- Na7Pd2As (C2/m): DFT-r2SCAN net magnetic moment 0.00 μB/atom
- magnesium zinc oxide MgZnO2 (R-3m, #166): DFT-HSE06 net magnetic moment 0.00 μB/atom
- CaCdIn6 (Fm-3m): DFT-PBEsol net magnetic moment 0.00 μB/atom
- intermetallic YRu2 (Fd-3m, #227): DFT-r2SCAN (remark: the magnetic order is undecided) net magnetic moment 0.11 μB/atom
- tin osmium sulfide SnOsS (Pmn21, #31): DFT-PBEsol net magnetic moment 0.00 μB/atom
- potassium barium copper phosphide KBaCu2P2 (P-3m1, #164): DFT-r2SCAN net magnetic moment 0.00 μB/atom
- intermetallic CaSn2 (Cmcm, #63): DFT-r2SCAN net magnetic moment 0.00 μB/atom
- YThB2N2 (Amm2): DFT-r2SCAN net magnetic moment 0.00 μB/atom
- silver holmium telluride AgHoTe2 (P-421m, #113): r2SCAN+rVV10 (remark: 4f moments left out) net magnetic moment 0.00 μB/atom
- intermetallic Li2Ti3ZnBi3 (P63/mcm, #193): r2SCAN+rVV10 net magnetic moment 0.00 μB/atom
- Ca1 I2 Li2 Te1 (I4/mmm, #139): r2SCAN+rVV10 net magnetic moment 0.00 μB/atom
- yttrium palladium phosphide YPdP (P63/mmc, #194): DFT-r2SCAN net magnetic moment 0.00 μB/atom
- Pt2TeI2 (I-4m2): r2SCAN+D4 net magnetic moment 0.00 μB/atom
- Al4 Ca4 H3 Si4 (P3m1, #156): DFT-PBEsol net magnetic moment 0.00 μB/atom
- sodium niobium sulfide NaNbS2 (P63/mmc, #194): r2SCAN+rVV10 net magnetic moment 0.00 μB/atom
- half-Heusler ZrRhSb: DFT-r2SCAN net magnetic moment 0.00 μB/atom
- K2Sr2N (R-3m): r2SCAN+rVV10 net magnetic moment 0.00 μB/atom
- Ba3Au2F4 (I4/mmm): r2SCAN+rVV10 net magnetic moment 0.00 μB/atom
- SnCl3 (R3): r2SCAN+rVV10 net magnetic moment 0.00 μB/atom
- Be1 F6 Si1 (Imm2, #44): DFT-r2SCAN net magnetic moment 0.00 μB/atom
- intermetallic LiNi2Al4 (I41/amd, #141): DFT-r2SCAN net magnetic moment 0.00 μB/atom
- intermetallic Ag2Hg (Immm, #71): DFT-r2SCAN net magnetic moment 0.00 μB/atom
- Li24(PO3)(PO4)7 (Cm): r2SCAN+rVV10 net magnetic moment 0.00 μB/atom
- Li1 Sb1 Te1 (F-43m, #216): DFT (LDA) net magnetic moment 0.00 μB/atom
- sodium lithium aluminum fluoride Na2LiAlF6 (I41/acd, #142): PBE0 net magnetic moment 0.00 μB/atom
- beta-GaSe: DFT-HSE06 net magnetic moment 0.00 μB/atom
- intermetallic Li2ThIn (Fm-3m, #225): DFT-r2SCAN net magnetic moment 0.00 μB/atom
- Ba2 Nb1 O5 S1 Ti1 (P4mm, #99): DFT-r2SCAN net magnetic moment 0.00 μB/atom
- RbBO2 (R-3m): DFT-r2SCAN net magnetic moment 0.00 μB/atom
- lutetium hafnium copper silicide Lu7HfCu8Si8 (P-3m1, #164): DFT-r2SCAN net magnetic moment 0.00 μB/atom
- intermetallic La2YbY2 (R-3m, #166): DFT-r2SCAN net magnetic moment 0.19 μB/atom
- Li2Be2SiAs (P4mm): r2SCAN+rVV10 net magnetic moment 0.00 μB/atom